First-principles data

vanadium monoxide in Pmmn, no. 59 by r²SCAN+U -> mean free path at which the normalized cumulative κ<sub>ph</sub> reaches 0.5 at 300 K in r²SCAN+U BTE calculations 76.1 nm, r2SCAN+U four-phonon scattering fraction for heat-carrying modes at 300 K 6.24 %